According to HSE06, CsTlIn2I4 (P2/m) (-1% uniaxial strain along [010]) has a computed bandgap of 2.64 eV.

According to MACE-MPA-0 (machine-learned potential), CrS2 (Pa-3, cubic) has a lowest zone-center optical phonon frequency (negative if imaginary) of 135.0 cm^-1.

At the PET-OMAD-S (machine-learned potential) level, Ti2ZrHfN4 (Cmmm, orthorhombic) shows a lowest zone-center optical phonon frequency (negative if imaginary) of 113.1 cm^-1.

According to r²SCAN-L, Ga2B2AsP3 (Pm, monoclinic) has a hole effective mass (harmonic mean over directions) of 0.340 m_e.

According to r²SCAN+D3(BJ)-ATM, ZnGaScO4 (R3m, rhombohedral) has an average high-frequency dielectric constant of 4.040, a mean long-wavelength refractive index of 2.010 and a birefringence (n_e − n_o) of -0.030.

At the LDA level, HgNiBa2 (R3m, rhombohedral) shows an electronic DOS in a window of about ±0.2 eV centered on the Fermi energy of 0.842 states/eV per atom and an average Fermi velocity of 3.162 10⁵ m/s.

At the r²SCAN level, AlPtTi (P6_3/mmc, hexagonal) (+2.4% uniaxial strain along [11-20], other dimensions held) shows a lowest zone-center optical phonon frequency (negative if imaginary) of 84.30 cm^-1.

According to PBEsol, ordered NiAl0.5Ga0.5 (P4/mmm, tetragonal) (remark: without LO-TO splitting) has a highest optical phonon frequency at Γ of 326 cm^-1.

At the HISS+SOC level, Hg4MgSe4Te (I-4m2, tetragonal) (+2.4% biaxial strain in the (001) plane) shows a computed bandgap of 0.43 eV.

At the RPA@r²SCAN level, B4P2AsSb (P3m1, trigonal) shows a ΔE_f of -0.11 eV per atom.

At the r²SCAN level, ScRbTe2 (P6_3/mmc, hexagonal) (-0.8% biaxial strain in the (0001) plane) shows a lowest zone-center optical phonon frequency (negative if imaginary) of 32.04 cm^-1, an average high-frequency dielectric constant of 6.959 and a mean long-wavelength refractive index of 2.638.

According to MS2, Ga2ZnV (P4/mmm, tetragonal) has a cell volume per atom of 14.2 Å3/atom.

At the BEEF-vdW level, MnCr2Ta (F-43m, cubic) shows a second-order elastic constant C44 of 79.60 GPa, an isotropic Poisson ratio (VRH) of 0.309, a longitudinal wave velocity of the polycrystalline aggregate of 5.902 km s⁻¹, a v_t (polycrystal) of 3.100 km s⁻¹ and a Θ_D (elastic) of 438.7 K.

At the HSE06 level, Mg3Cd2O5 (C2/m) (on the lattice of Mg3Zn2O5) shows a computed bandgap of 3.67 eV.

According to LDA, Ti4BN3 (Pm-3m, cubic) has an electronic DOS in a window of about ±0.2 eV centered on the Fermi energy of 0.352 states/eV per atom, a shear modulus (VRH average) of 197.3 GPa, a Young's modulus (Voigt–Reuss–Hill average) of 482.1 GPa, a second-order elastic constant C11 of 603.0 GPa, a second-order elastic constant C12 of 131.5 GPa and a second-order elastic constant C44 of 175.2 GPa.

At the r²SCAN level, ordered CdS0.25Se0.75 (R3m, rhombohedral) shows a theoretical density of 5.336 g/cm^3, an avg. NN distance r_NN of 2.612 Å, an a of 4.291 Å, a c lattice constant of 42.08 Å and an average Cd-site bond length (4 nearest neighbors) of 2.629 Å.